Computed values

crystal & symmetry & case & functional & remark & Ar–O nearest-neighbour bond length for charge -2 [Å] \\
\hline
B-Nb2O5 & C2/c & interstitial Ar & HSE06 hybrid DFT & this charge state isn't settled & 2.40 \\